{"compound": "In6GaN2As5", "space_group": "No. 160", "system": "Ga_i[0] defect, supercell of 42 atoms", "method": "r²SCAN+D3(BJ)", "electronic density of states near the Fermi level (within about 0.4 eV) [states/eV per atom]": 0.097}
{"compound": "FePd6In", "space_group": "No. 123", "method": "WC", "electronic density of states near the Fermi level (within about 0.4 eV) [states/eV per atom]": 0.754, "spin polarization near the Fermi level [%]": -13.22, "highest spin moment of any atom [Bohr magnetons]": 3.253}
{"compound": "NbWS4", "space_group": "P1", "system": "neutral W-on-Nb antisite, 36-atom cell", "method": "r²SCAN+D3(BJ)", "electronic density of states near the Fermi level (within about 0.4 eV) [states/eV per atom]": 0.357}
{"compound": "D022 NbPd3", "method": "SG4", "electronic density of states near the Fermi level (within about 0.4 eV) [states/eV per atom]": 0.496}